Simulation summary

Formula	Space group	Method	Result
ordered Ba0.3Sr0.7	Amm2, no. 38	r2SCAN meta-GGA	shortest Sr–Sr distance 4.31 Å; dNN(Ba–Sr) 4.35 Å
Pt8SiB2	C2/m, no. 12	r2SCAN meta-GGA	dNN(Pt–B) 2.17 Å; dNN(Pt–Si) 2.33 Å
Ra2ZnPuO6	Fm-3m	r2SCAN meta-GGA	dNN(Pu–O) 2.08 Å; dNN(Zn–O) 2.15 Å; dNN(Ra–O) 2.99 Å
MgPt6In intermetallic	P4/mmm, no. 123	r2SCAN meta-GGA	dNN(Mg–Pt) 2.77 Å; shortest Pt–Pt distance 2.77 Å; dNN(Pt–In) 2.80 Å
TiFeGa intermetallic	P-62m, no. 189	r2SCAN meta-GGA	dNN(Fe–Ga) 2.55 Å; dNN(Ti–Fe) 2.65 Å
CuCoP2O7	P1	r2SCAN+U	dNN(P–O) 1.51 Å; dNN(Cu–O) 1.91 Å; dNN(Co–O) 1.96 Å
BaMn2(PO4)2	I41/acd	r2SCAN+U	dNN(P–O) 1.54 Å; dNN(Mn–O) 2.12 Å; dNN(Ba–O) 2.74 Å
Pb3SnBr6Cl2	C2/m, no. 12	r2SCAN+rVV10	dNN(Pb–Cl) 2.90 Å; dNN(Sn–Br) 2.97 Å
La2Co2Sn	C2/c	r2SCAN meta-GGA	shortest Co–Co distance 2.22 Å; dNN(Co–Sn) 2.77 Å; dNN(La–Co) 3.03 Å
Hf2TaRh	P4/mmm	r2SCAN meta-GGA	dNN(Hf–Rh) 2.82 Å; dNN(Hf–Ta) 2.95 Å
C40H28MnN2O6	P-1, no. 2	r2SCAN+rVV10	dNN(H–C) 1.08 Å; dNN(C–O) 1.26 Å; dNN(N–C) 1.34 Å; shortest C–C distance 1.38 Å; dNN(Mn–O) 2.13 Å
Ca2LaBiO6 (calcium lanthanum bismuth oxide)	R-3, no. 148	r2SCAN meta-GGA	dNN(Bi–O) 2.11 Å; dNN(Ca–O) 2.32 Å; dNN(La–O) 2.40 Å